Computed values

CoPt2Al (R3m)
functional: PBEsol
density of states within about 0.2 eV of the Fermi level: 0.986 states/eV per atom
mean Fermi velocity: 3.039 10⁵ m/s
spin polarisation near the Fermi level: -36.92 %
largest spin moment on one atom: 1.128 μB
Drude plasma energy (mean over directions): 5.285 eV
Drude plasma energy (in the basal plane): 5.931 eV

Ge2SiN4 (I-42d), -3.6% biaxial (001) strain at constant perpendicular cell length
functional: PBEsol
remark: doubtful
shortest distance from Ge to its first shell of neighbours: 1.823 Å
longest distance from Ge to its first shell of neighbours: 1.825 Å

InGaN2 (P-4m2)
functional: TPSS
volume: 14 Å³/atom

NaTmO2 (I41/amd), -3% (001) biaxial strain
functional: MACE-MPA-0 (machine-learned potential)
volume: 13 Å³/atom